DFT results

Calculations on a C dangling bond with three Si back bonds near the interface of SiO<sub>2</sub> on 4H-SiC{0001} polar faces (0.8 Å into the 4H-SiC from interface 2, the C face, (000-1), of 4H-SiC against SiO2, total charge 0, reaction: C-F + H2O → C-OH + HF) with r2SCAN meta-GGA (remark: one path at one site in one model; an end point may not be fully relaxed; not checked against measurements) yield an energy of the transition state with respect to a lone neutral passivated site and a free H<sub>2</sub>O molecule of 3.59 eV and an energy of the final configuration relative to an isolated uncharged passivated centre and one H<sub>2</sub>O molecule in vacuum of -0.25 eV.